Simulation summary

At the r2SCAN level, Cl bound to the Si vacancy in TiSi$_{2}$ in Cmcm, orthorhombic (lowest-energy Si site) (remark: not checked against measurements; includes the vacancy's move to another kind of site) shows a log₁₀ c$_{v}$ for 50% Cl trapping at 100 °C (c$_{v}$ in vacancies per host atom) of -60.9, a log₁₀ c$_{v}$ for 50% Cl trapping at 400 °C (c$_{v}$ in vacancies per host atom) of -34.3 and a log₁₀ c$_{v}$ for 50% Cl trapping at 800 °C (c$_{v}$ in vacancies per host atom) of -21.9.